- ZrMoSe$_{4}$ (No. 187), Te on the Se site (next to 3 Zr), substitution level 1/16: r2SCAN+rVV10 lattice parameter along the a axis 3.509 angstrom, c 13.15 angstrom, average of the 3 shortest interatomic distances from the doping site 2.872 angstrom, atomic volume change ΔΩ/Ω$_{0}$ 1.675 %
- Ca$_{4}$Ag$_{2}$PbBi (No. 166), Pd on the Ag site, substitution level 1/8: PBE lattice parameter along the a axis 5.386 angstrom, c 26.52 angstrom, average of the 14 shortest interatomic distances from the doping site 3.502 angstrom, atomic volume change ΔΩ/Ω$_{0}$ -0.695 %